Compound, Space group, Theory, Magnetization allowing for noncollinear spins [T], net magnetization per magnetic atom after relaxation of the spin directions [Bohr magnetons]
cadmium manganese sulfide CdMn3S4, No. 31, DFT (r2SCAN), 0.00, 0.00
NaCo2InS4, P-3m1, DFT (r2SCAN), 0.00, 0.00